BiSbS3 (C2/m); HSE06; electron density-of-states effective mass (HSE06) 0.87 m_e; HSE06 conduction-band complexity factor 3.5; smallest principal electron effective mass (HSE06) 0.23 m_e; HSE06 electron effective mass along the heaviest direction 4.39 m_e; smallest HSE06 direct gap between the first and second conduction bands near the band edge 0.61 eV; assured electron Fermi-surface complexity factor N_v*K* at the HSE06 level 3.5
YIn11N12 (Cm), carriers: electrons; HSE06 with spin-orbit coupling where it matters, at 300 K; electron density-of-states effective mass (HSE06) 0.11 m_e
GaAlSi2As2 (Pmn21); HSE06 with spin-orbit coupling where it matters, at 300 K; electron density-of-states effective mass (HSE06) 0.85 m_e
MgAs2Cl2 (R-3m); HSE06 with spin-orbit coupling where it matters, at 300 K; electron density-of-states effective mass (HSE06) 2.62 m_e
Ba2Mg3CdAs4 (C222), carriers: both; HSE06 with spin-orbit coupling where it matters, at 300 K; electron density-of-states effective mass (HSE06) 0.65 m_e; valence-band DOS effective mass m_d* from HSE06 0.62 m_e
BeGaNS (R3m); HSE06 with spin-orbit coupling where it matters, at 300 K; electron density-of-states effective mass (HSE06) 0.23 m_e
SnICl (Pnma), carriers: electrons; HSE06 with spin-orbit coupling where it matters, at 300 K; electron density-of-states effective mass (HSE06) 1.42 m_e
CuPS (P31), carriers: electrons; HSE06 with spin-orbit coupling where it matters, at 300 K; electron density-of-states effective mass (HSE06) 1.30 m_e
HfSnGeS4 (Pnma), carriers: electrons; HSE06 with spin-orbit coupling where it matters, at 300 K; electron density-of-states effective mass (HSE06) 3.16 m_e
HgGa2Si2Se2 (R-3m); HSE06 with spin-orbit coupling where it matters, at 300 K; electron density-of-states effective mass (HSE06) 0.87 m_e
LiBeSb (R3m); HSE06; electron density-of-states effective mass (HSE06) 2.01 m_e; HSE06 conduction-band complexity factor 11.0; smallest principal electron effective mass (HSE06) 0.31 m_e; HSE06 electron effective mass along the heaviest direction 1.04 m_e; smallest HSE06 direct gap between the first and second conduction bands near the band edge 0.03 eV; assured electron Fermi-surface complexity factor N_v*K* at the HSE06 level 11.0
InGeSe3 (R-3), carriers: electrons; HSE06 with spin-orbit coupling where it matters, at 300 K; electron density-of-states effective mass (HSE06) 0.15 m_e
Ag2BeSiO4 (I-4); HSE06; electron density-of-states effective mass (HSE06) 0.43 m_e; HSE06 conduction-band complexity factor 1; smallest principal electron effective mass (HSE06) 0.41 m_e; HSE06 electron effective mass along the heaviest direction 0.48 m_e; assured electron Fermi-surface complexity factor N_v*K* at the HSE06 level 1; assured electron density-of-states effective mass (HSE06) 0.43 m_e
ZnGa2GeN4 (I-42m); HSE06 with spin-orbit coupling where it matters, at 300 K; electron density-of-states effective mass (HSE06) 0.20 m_e
RbLiNb2Se4 (P-3m1); HSE06 with spin-orbit coupling where it matters, at 300 K; electron density-of-states effective mass (HSE06) 5.26 m_e
GaAl2Si4As3 (R3m); HSE06 with spin-orbit coupling where it matters, at 300 K; electron density-of-states effective mass (HSE06) 2.13 m_e
GeSbSe (Pnna), carriers: electrons; HSE06 with spin-orbit coupling where it matters, at 300 K; electron density-of-states effective mass (HSE06) 0.81 m_e
Bi2TiO5 (Pnma), carriers: electrons; HSE06 with spin-orbit coupling where it matters, at 300 K; electron density-of-states effective mass (HSE06) 0.79 m_e
BaCa2MgCd5AsP5 (Cm), carriers: electrons; HSE06 with spin-orbit coupling where it matters, at 300 K; electron density-of-states effective mass (HSE06) 0.13 m_e
ZnGa4ON4 (P63mc); HSE06 with spin-orbit coupling where it matters, at 300 K; electron density-of-states effective mass (HSE06) 0.22 m_e
Al2GeSiTe2 (R3m); HSE06 with spin-orbit coupling where it matters, at 300 K; electron density-of-states effective mass (HSE06) 1.65 m_e
YZnAsO (R-3m); HSE06 with spin-orbit coupling where it matters, at 300 K; electron density-of-states effective mass (HSE06) 0.40 m_e
Be3SiAs2Se2 (P-4m2); HSE06 with spin-orbit coupling where it matters, at 300 K; electron density-of-states effective mass (HSE06) 0.59 m_e
ScInS2 (R-3m); HSE06 with spin-orbit coupling where it matters, at 300 K; electron density-of-states effective mass (HSE06) 1.50 m_e